double perovskite Y₂CoRuO₆(010) surface, 2 O termination above Y by r²SCAN+U → on-site magnetic moment μ of the outermost Co atoms 2.45 μ_B, on-site magnetic moment μ of the outermost Ru atoms 1.04 μ_B
Sn2(SO4)3 in P-1, C on O's site, site 2i at 0.31 0.77 0.03 by HSE → (0/−2) level relative to the valence band maximum 2.50 eV, (0/−2) level's depth below the conduction band minimum 2.12 eV
orthorhombic strontium zincate (SrZnO₂) in Pnma, no. 62, (102) facet, SrO termination above Sr, from the bulk band edges by r²SCAN → CBM depth below vacuum 1.23 eV
α-Al2O3 in R-3c, Ca on Al's site next to interstitial Cu by HSE (remark: the host may rearrange around Ca_Al–Cu_i(-2); the host may rearrange around Cu_i(-1)) → binding energy of the complex ((Ca_Al-Cuᵢ)⁻² formed from Ca_Al⁻¹ + Cuᵢ⁻¹, > 0 is attractive) 0.36 eV
2H-tungsten(IV) sulfide in P6₃/mmc, no. 194, oxygen atom occupying a sulfur lattice site complexed with a niobium atom occupying a tungsten lattice site (O_S–Nb_W) by HSE → M_tot (q = -1) 0 μ_B
GeSe₀.₃₇₅S₀.₆₂₅ in Pnma, no. 62, random substitutional alloy by HSE → band gap from the valence band maximum to the conduction band edge near k = (0, 0.36, 0) 1.58 eV, band gap from the valence band maximum to the conduction band edge near k = (0, 0.48, 0.09) 1.63 eV, band gap from the valence band maximum to the conduction band edge near k = (0, 0.38, 0.22) 1.66 eV
SrCu₀.₂₅Ag₀.₇₅As in P6₃/mmc, no. 194, random substitutional alloy by r²SCAN → V/N 24.3 Å³ per atom
orthorhombic UAu₂Al(010) surface in Pnma, no. 62, half a layer of UAl termination above Au by r²SCAN → vertical relaxation of surface uranium (negative towards the centre of the slab) -0.35 Å, vertical relaxation of surface aluminum (negative towards the centre of the slab) -0.41 Å
ordered crystalline indium gallium zinc oxide, Auᵢ diffusion, +1 charge state by HSE (remark: r2SCAN's barrier changed by +0.31 eV from the smaller supercell to the larger, so it may not be converged in the cell's size) → E_mig along [0 1 0] 1.03 eV
CsNiI3 in P63/mmc, (10-10) surface, ending in Cs over I by r²SCAN+U+rVV10 → directionally averaged tensile surface stress 0.0 N/m
rhombohedral elemental bismuth in R3̄m, no. 166, dilute Ti impurity by r²SCAN+rVV10 (remark: it replaces Bi) → enthalpy of solution from the pure element 1.30 eV, solution energy at the solubility limit 1.91 eV, solute-induced volume change -21.7 Å³ per solute atom
pyrochlore calcium pyrotantalate(110) surface, half a layer of O termination above half a layer of CaTa, half a layer of O and CaTaO₃, from the bulk band edges by HSE → CBM depth below vacuum 2.41 eV